DFT results

[r2SCAN] Ti-Ni-Rh compound TiNiRh₂ (Cmcm), neutral V_Ti defect, Ti-rich growth conditions: defect formation energy = 4.08 eV
[PBEsol] barium platinum cadmium boride BaPt₄CdB₂ (I4̄2m): volume = 20.1 Å³ per atom
[r2SCAN] Ca₂Sr₂Ba₂RbH₅S₄ (Ccce), (001) facet: surface energy = 0.42 J/m²
[r2SCAN] Li18Cd11In2Sn9S39 (P1): shear modulus = 15 GPa, Young's modulus = 40 GPa
[a fit to the RPA's screening (on r²SCAN's bands)] Cd₅Hg₅Se₄S₆ (P2): inverse range of the screening = 1.18 Å⁻¹
[r2SCAN] GeWO5 (P4/n), (001) surface, on: cation: adsorption energy of H2O on a metal or metalloid ion = -0.90 eV, adsorption energy of NH3 on a metal or metalloid ion = -1.14 eV, adsorption energy of H2O on a metal or metalloid ion less that of NH3 = 0.25 eV
[r2SCAN] KHg4Ga5S12 (P1): static permittivity = 13.0
[r²SCANh] Mg8PdCd7Si16P32 (P-4): theoretical band gap with spin-orbit coupling = 1.06 eV, density = 3.16 g/cm³, energy above competing phases = 18 meV/atom
[r²SCAN+rVV10] copper vanadium oxide Cu₃VO₄ (I4̄2m), (101) facet (remark: perhaps lowered by a distortion): surface energy = 0.69 J/m²
[LDA] Sb7Te (P3m1), (0001) surface: surface energy = 0.23 J/m²
[spin-polarised G0W0 from r²SCAN] manganese tin oxide Mn₂SnO₆ (P3̄1m), start: r²SCAN: margin from the conduction edge up to the lowest empty d level by G0W0 from r2SCAN = 0.00 eV
[r²SCAN+rVV10] BaGeC (Immm): volume = 24.4 Å³ per atom